Calculated properties

When a substitutional Zn impurity at the Al site (Zn_{Al}) in Al4Sb3As (P-43m, #215) (1 of 16 replaced) is calculated with DFT (r2SCAN) (remark: doubtful: it includes the strain energy of another functional's geometry), the substitution energy is 0.76 eV.

When a substitutional Ta impurity at the Nb site (Ta_{Nb}) in Ti-Nb-Co compound TiNbCo6 (P4/mmm, #123) (1 of 4 replaced) is calculated with revTPSS (remark: doubtful: it includes the strain energy of another functional's geometry), the substitution energy is -0.43 eV.

We ran PET-OMat-S (machine-learned potential) on a substitutional Zn impurity at the In site (Zn_{In}) in indium aluminum sulfide InAlS3 (R32, #155) (1 of 6 replaced) and found that its substitution energy is 0.50 eV.

We ran DFT (r2SCAN) on a substitutional Cu impurity at the Ni site (Cu_{Ni}) in nickel boride Ni2B (I4/mcm, #140) (1 of 16 replaced) and found that its substitution energy is 0.53 eV.

We ran DFT (PBE) on a substitutional Pd impurity at the Co site (Pd_{Co}) in calcium silver cobalt arsenide CaAgCoAs2 (I-4m2, #119) (1 of 6 replaced) and found that its substitution energy is -1.28 eV.

We ran DFT (PBEsol) on Ge substituting for Sb (site 1 of 4) in Ga3AlSb4 (P3m1) (1 in 16) (remark: doubtful: it includes the strain energy of another functional's geometry) and found that its substitution energy is 0.43 eV.

When a substitutional As impurity at the P site (As_{P}) (next to 1 Mo, 4 Ta and 1 W) in tantalum tungsten molybdenum phosphide Ta2WMoP4 (Amm2, #38) (1 of 12 replaced) is calculated with r2SCAN+D3(BJ) (remark: doubtful: it includes the strain energy of another functional's geometry), the substitution energy is 0.98 eV.

When a substitutional N impurity at the O site (N_{O}) in rutile IrO2 (1 of 16 replaced) is calculated with DFT (PBEsol), the substitution energy is 1.65 eV.

We ran PBE+D3(BJ) on a substitutional Si impurity at the Al site (Si_{Al}) (site 3 of 3) in aluminum telluride Al7Te10 (R32, #155) (1 of 14 replaced) (remark: doubtful: it includes the strain energy of another functional's geometry) and found that its substitution energy is 1.63 eV.

When a substitutional P impurity at the C site (P_{C}) (site 4 of 5) in aluminum hafnium zirconium carbide Al4HfZrC5 (R3m, #160) (1 of 15 replaced) is calculated with SevenNet-l3i5 (machine-learned potential), the substitution energy is -0.03 eV.

When a substitutional In impurity at the Ga site (In_{Ga}) in gallium aluminum oxide GaAlO3 (R3c, #161) (1 of 8 replaced) is calculated with DFT (PBEsol), the substitution energy is 1.34 eV.

When a substitutional Zr impurity at the La site (Zr_{La}) in lanthanum palladium germanide LaPd2Ge2 (I4/mmm, #139) (1 of 5 replaced) is calculated with DFT (PBE), the substitution energy is 1.56 eV.

We ran MACE-MPA-0 (machine-learned potential) on Si substituting for Al in Al (Fm-3m) (1 in 27) and found that its substitution energy is 0.43 eV.

When Ge substituting for P in Ga4N3P (P3m1) (1 in 4) is calculated with SevenNet-0 (machine-learned potential), the substitution energy is 0.82 eV.

We ran PET-OMat-S (machine-learned potential) on a substitutional In impurity at the Cd site (In_{Cd}) in cadmium sulfide CdS (I4/mmm, #139) (+3% (001) epitaxial strain, dopant fraction 1/16) and found that its substitution energy is -0.09 eV.

When a substitutional Cl impurity at the O site (Cl_{O}) (next to 3 Sn) in zirconium tin oxide ZrSnO4 (P-3m1, #164) (1 of 16 replaced) is calculated with DFT-LDA (remark: doubtful: it includes the strain energy of another functional's geometry), the substitution energy is 2.30 eV.

When a substitutional S impurity at the Se site (S_{Se}) in Zr2As3Se (P4mm, #99) (1 of 4 replaced) is calculated with SevenNet-0 (machine-learned potential), the substitution energy is -0.18 eV.

When a substitutional Sc impurity at the Al site (Sc_{Al}) (site 3 of 6) in Al3N2P (P3m1, #156) (1 of 18 replaced) is calculated with PET-OMat-S (machine-learned potential), the substitution energy is -1.18 eV.

We ran DFT (PBE) on a substitutional Sc impurity at the Ti site (Sc_{Ti}) in strontium zirconium titanium oxide Sr2ZrTiO6 (I4/m, #87) (1 of 4 replaced) and found that its substitution energy is 1.69 eV.

We ran MACE-MPA-0 (machine-learned potential) on P substituting for As (site 4 of 6) in In5AlAs6 (P1) (1 in 12) and found that its substitution energy is -0.05 eV.

When a substitutional N impurity at the O site (N_{O}) (next to 1 Si) in sillimanite (Al2SiO5) (1 of 20 replaced) is calculated with DFT (PBEsol), the substitution energy is 5.16 eV.

We ran SCAN on a substitutional F impurity at the O site (F_{O}) (site 4 of 4) in magnesium zinc oxide Mg3ZnO4 (Pmm2, #25) (1 of 16 replaced) (remark: doubtful: it includes the strain energy of another functional's geometry) and found that its substitution energy is 1.12 eV.

We ran DFT (PBE) on a substitutional Ag impurity at the Pd site (Ag_{Pd}) (site 2 of 3) in Sr-Zr-Pd-Ga compound SrZrPd4Ga4 (Cmm2, #35) (1 of 12 replaced) and found that its substitution energy is 1.05 eV.

We ran DFT (r2SCAN) on a substitutional Fe impurity at the Pd site (Fe_{Pd}) in Li-Pd-Sn compound LiPd2Sn (Fm-3m, #225) (1 of 16 replaced) and found that its substitution energy is 1.66 eV.

We ran DFT (PBE) on a substitutional Ag impurity at the Ge site (Ag_{Ge}) in tetragonal GeO2 (-2% (001) epitaxial strain, dopant fraction 1/8) and found that its substitution energy is 6.73 eV.

When a substitutional Hg impurity at the Al site (Hg_{Al}) in AlGa3AsP2Sb (Aem2, #39) (1 of 4 replaced) is calculated with r2SCAN+SOC (remark: doubtful: it includes the strain energy of another functional's geometry), the substitution energy is 1.76 eV.

We ran optB88-vdW on a substitutional Sb impurity at the Cu site (Sb_{Cu}) in copper tin oxide CuSnO2 (P4mm, #99) (1 of 8 replaced) (remark: doubtful: it includes the strain energy of another functional's geometry) and found that its substitution energy is -1.59 eV.

We ran DFT-LDA on a substitutional Al impurity at the Ge site (Al_{Ge}) (site 2 of 2) in Ge3SiO8 (C2, #5) (1 of 6 replaced) (remark: doubtful: it includes the strain energy of another functional's geometry) and found that its substitution energy is -1.24 eV.

We ran PET-OMat-S (machine-learned potential) on a substitutional In impurity at the Cd site (In_{Cd}) in zinc-blende CdSe (F-43m, #216) (1 of 16 replaced) and found that its substitution energy is 0.32 eV.

We ran MACE-MPA-0 (machine-learned potential) on a substitutional Sn impurity at the In site (Sn_{In}) in scandium indium nitride Sc3InN4 (I4/mmm, #139) (1 of 4 replaced) and found that its substitution energy is 0.32 eV.

We ran DFT-LDA on a substitutional Hg impurity at the Al site (Hg_{Al}) in Al2AsPO8 (I-4, #82) (1 of 4 replaced) (remark: doubtful: it includes the strain energy of another functional's geometry) and found that its substitution energy is 9.19 eV.

We ran DFT (PBE) on a substitutional Al impurity at the Ge site (Al_{Ge}) in HfGeO4 (Cmmm, #65) (1 of 4 replaced) and found that its substitution energy is -1.83 eV.